| compound | space group | system | theory | remark | result |
|---|---|---|---|---|---|
| cubic ScF3 | - | -2% uniaxial strain along [110] | GW (G0W0 from LDA) | - | computed E_g 11.2 eV |
| LaZnIn | No. 186 | - | DFT-PBEsol | - | N(E) within ~0.2 eV of E_F 0.177 states/eV per atom |
| Rb3OsS4 | I4/mmm | - | DFT (LDA) | doubtful: it includes the strain energy of another functional's geometry | E_f -0.8 eV/atom |
| YPd5Al2 | No. 139 | - | DFT-r2SCAN | - | computed E_g 0.0 eV |
| Ba4CuAuBi2 | No. 123 | - | DFT-r2SCAN | - | effective mass of electrons 0.16 mₑ |
| TiMn2Ga | No. 225 | - | r2SCAN-L | doubtful | computed E_g 0.0 eV |
| MgV3N | No. 221 | - | RPA@PBEsol | doubtful: it includes the strain energy of another functional's geometry | E_f -0.4 eV/atom |
| LuMn6Se8 | Fm-3m | - | DFT-PBEsol | not the ground state | E_f -0.2 eV/atom |
| Ti3MoAl2 | No. 123 | at 2 GPa | DFT-r2SCAN | - | volume per atom 16 Å³ per atom |
| AlB2-type TiB2 | P6/mmm | +1.2% uniaxial strain along [11-20] | v2-sregTM | - | N(E) within ~0.2 eV of E_F 0.134 states/eV per atom |
| MoCoNi2Si5 | Imm2 | - | DFT-r2SCAN | - | a 3.789 Å; b 3.791 Å; lattice parameter c 16.67 Å; ρ 5.723 g cm⁻³; mean nearest-neighbour distance 2.314 Å; minimum first-shell distance around Co 2.294 Å |
| C6H18B3Cl6N3Pb3 | R3c | - | HSE06+D3(BJ) | - | lowest zone-center optical phonon frequency (negative if imaginary) 28.83 cm⁻¹ |
| LuCu6N8 | No. 225 | - | SevenNet-l3i5 (machine-learned potential) | - | VRH shear modulus G 16.73 GPa; Hill-averaged Young's modulus 48.25 GPa; C11 150.1 GPa; C12 133.2 GPa; C44 26.33 GPa; VRH Poisson's ratio 0.442 |
| Ni3In | Pm-3m | +3% shear strain between [001] and [110] | optB86b-vdW | - | N(E) within ~0.2 eV of E_F 1.042 states/eV per atom; mean Fermi velocity ⟨v_F⟩ 2.300 10⁵ m/s; spin polarization around the Fermi energy -47.85 %; max. atomic spin moment m_s 0.251 μB; energy relative to the unstrained structure 3.501 meV/atom; shear stress τ 2.927 GPa |
| TiCuAl | No. 74 | - | DFT-PBEsol | - | volume per atom 14 Å³ per atom |
| Mg4Sc5Ni | No. 123 | - | DFT-r2SCAN | - | E_f -0.1 eV/atom |
| Cd2SnS3 | No. 15 | - | DFT-r2SCAN | - | energy relative to the Immm ordering -10.71 meV/atom |
| Ti4NiAg | No. 123 | - | HSEsol | - | K_0 145 GPa |
| IrCo2NiAl4 | No. 166 | - | DFT-HSE06 | - | N(E) within ~0.2 eV of E_F 0.193 states/eV per atom; spin polarization around the Fermi energy 1.18 %; max. atomic spin moment m_s 1.407 μB |
| Ge3Si | No. 11 | - | DFT (LDA) | without LO-TO splitting | highest phonon wavenumber at q = 0 (without LO–TO splitting) 477 cm⁻¹ |
| Ga3AlN2P2 | Pm | - | SCAN+rVV10 | doubtful: it includes the strain energy of another functional's geometry | E_f -0.5 eV/atom |
| Si4CN3 | No. 65 | - | PET-MAD-S 1.6 (machine-learned potential) | without LO-TO splitting | highest phonon wavenumber at q = 0 (without LO–TO splitting) 642 cm⁻¹ |
| Ta2MoAl7Co | Cm | - | vdW-DF2 | - | volume per atom 16 Å³ per atom |
| HfCo2Ga | No. 225 | - | DFT-r2SCAN | - | computed E_g 0.0 eV |